{"formula": "bare Mo(110)", "case": "reaction MoF6 → MoF4* + F* + F* at a full inhibitor layer of pyridine (bound by pyridine → C5H4N* + ½ H2; 4.6 per nm²), less one molecule per cell,, 1.54 nm² cell", "xc": "r2SCAN+rVV10", "remark": "an unconfirmed saddle; the inhibitors move aside, over an unknown barrier", "atoms-in-molecules (AIM) charge of the reacting F atom at the transition state [e]": -0.76}